Calculations on Hf3SeS5 (space group R3) with PET-OMat-S+D3(BJ) (machine-learned potential) yield a shear modulus (VRH average) of 25.64 GPa, a Young's modulus (Voigt–Reuss–Hill average) of 62.70 GPa, an elastic constant C$_{11}$ of 138.4 GPa, an elastic constant C$_{12}$ of 32.67 GPa, an elastic constant C$_{13}$ of 7.48 GPa and an elastic constant C$_{33}$ of 38.57 GPa.
Calculations on Pb3ZnSe4 (space group P4/mmm) with GFN1-xTB (tight binding) yield a shear modulus (VRH average) of 33.71 GPa, a Young's modulus (Voigt–Reuss–Hill average) of 88.43 GPa, an elastic constant C$_{11}$ of 128.6 GPa, an elastic constant C$_{12}$ of 93.19 GPa, an elastic constant C$_{13}$ of 28.04 GPa and an elastic constant C$_{33}$ of 152.4 GPa.
With PET-OMAD-S (machine-learned potential), we obtain for AgSbO$_3$ (silver antimonate) (space group C2/m, #12) a shear modulus (VRH average) of 21.58 GPa, a Young's modulus (Voigt–Reuss–Hill average) of 60.00 GPa, a ν$_{VRH}$ of 0.391, a v$_L$ (polycrystal) of 4.285 km/s, a transverse wave speed c$_T$ in a polycrystalline solid of 1.817 km/s and a Debye temperature derived from elastic moduli of 253.1 K.
With PET-OMAD-S (machine-learned potential), we obtain for AgP$_2$Se$_2$Tl$_3$ (space group P$\bar{4}$m2, #115) a shear modulus (VRH average) of 20.41 GPa, a Young's modulus (Voigt–Reuss–Hill average) of 54.10 GPa, an elastic constant C$_{11}$ of 86.03 GPa, an elastic constant C$_{12}$ of 25.91 GPa, an elastic constant C$_{13}$ of 42.99 GPa and an elastic constant C$_{33}$ of 68.74 GPa.
With PET-MAD-S 1.6 (machine-learned potential), we obtain for RaPtBr6 (space group R-3m) a shear modulus (VRH average) of 10.55 GPa, a Young's modulus (Voigt–Reuss–Hill average) of 27.13 GPa, an elastic constant C$_{11}$ of 25.14 GPa, an elastic constant C$_{12}$ of 12.49 GPa, an elastic constant C$_{13}$ of 18.40 GPa and an elastic constant C$_{33}$ of 62.01 GPa.
With MACE-MPA-0 (machine-learned potential), we obtain for ordered LaAl$_{0.75}$Ga$_{0.25}$ (space group Cm, #8) (remark: doubtful: the cell is unstable against strain in DFT) a shear modulus (VRH average) of 15.75 GPa, a Young's modulus (Voigt–Reuss–Hill average) of 41.42 GPa, a ν$_{VRH}$ of 0.315, a v$_L$ (polycrystal) of 3.402 km/s, a transverse wave speed c$_T$ in a polycrystalline solid of 1.770 km/s and a Debye temperature derived from elastic moduli of 191.6 K.
Calculations on Ba2Y2O5 (space group C2/m) with PET-OMAD-S (machine-learned potential) yield a shear modulus (VRH average) of 43.10 GPa, a Young's modulus (Voigt–Reuss–Hill average) of 113.7 GPa, a ν$_{VRH}$ of 0.319, a v$_L$ (polycrystal) of 5.303 km/s, a transverse wave speed c$_T$ in a polycrystalline solid of 2.734 km/s and a Debye temperature derived from elastic moduli of 354.2 K.
With PET-OMat-S (machine-learned potential), we obtain for Cs2Na3LiAs2 (space group Pm) a shear modulus (VRH average) of 5.15 GPa, a Young's modulus (Voigt–Reuss–Hill average) of 13.69 GPa, a ν$_{VRH}$ of 0.328, a v$_L$ (polycrystal) of 2.564 km/s, a transverse wave speed c$_T$ in a polycrystalline solid of 1.297 km/s and a Debye temperature derived from elastic moduli of 134.6 K.
With MACE-MPA-0 (machine-learned potential), we obtain for MgPtAl5 (space group P4/mmm) a shear modulus (VRH average) of 32.92 GPa, a Young's modulus (Voigt–Reuss–Hill average) of 88.40 GPa, an elastic constant C$_{11}$ of 164.4 GPa, an elastic constant C$_{12}$ of 49.63 GPa, an elastic constant C$_{13}$ of 78.64 GPa and an elastic constant C$_{33}$ of 107.0 GPa.
With DFT-PBEsol, we obtain for I$_6$MgRbSb (space group P312, #149) a shear modulus (VRH average) of 4.00 GPa, a Young's modulus (Voigt–Reuss–Hill average) of 10.58 GPa, an elastic constant C$_{11}$ of 21.95 GPa, an elastic constant C$_{12}$ of 10.71 GPa and an elastic constant C$_{13}$ of 8.04 GPa.
With MACE-MPA-0 (machine-learned potential), we obtain for Ca$_4$FeN$_2$NiPt$_2$ (space group I4/mmm, #139) a shear modulus (VRH average) of 47.38 GPa, a Young's modulus (Voigt–Reuss–Hill average) of 120.3 GPa, a Γ-point frequency of the computational cell's topmost phonon branch of 764.3 cm-1, a mixing enthalpy with respect to P4/mmm Ca$_2$PtNiN and P4/mmm Ca$_2$PtFeN of -12.82 meV atom⁻¹, a ν$_{VRH}$ of 0.269 and a v$_L$ (polycrystal) of 4.785 km/s.
Calculations on Ca$_2$V$_2$O$_7$ (calcium pyrovanadate) (space group C2/m, #12) with PET-OMAD-S (machine-learned potential) yield a shear modulus (VRH average) of 28.95 GPa, a Young's modulus (Voigt–Reuss–Hill average) of 77.00 GPa, a ν$_{VRH}$ of 0.330, a v$_L$ (polycrystal) of 6.111 km/s, a transverse wave speed c$_T$ in a polycrystalline solid of 3.081 km/s and a Debye temperature derived from elastic moduli of 421.3 K.